Simulation summary

When the gas-phase reaction of InCl3 with CH3C(O)OH to form In(CH3C(O)O)Cl2 by proton transfer and HCl elimination is calculated with ωB97X-D3(BJ), the In-Cl distance (reacting bond in the first reactant) is 2.28 Å, the In-Cl Mayer bond order (reacting bond in the first reactant) is 1.06, the Hirshfeld charge on the In in the first reactant is 0.67 e, the H-O distance (reacting bond in the second reactant) is 0.97 Å and the H-O Mayer bond order (reacting bond in the second reactant) is 0.95.